crystal  space group  functional  volume per atom [Å^3/atom]
Ag3Cu2NiSn2  Pmm2  MACE-MPA-0 (machine-learned potential)  16.8